DFT results

Calculations on Co3Ta (L12) at Ta richness 0 with VASP (PBEsol) yield an averaged surface energy of 3.08 J/m2, a workfunction spread of 481 meV and a mean surface stress of 2.17 N/m.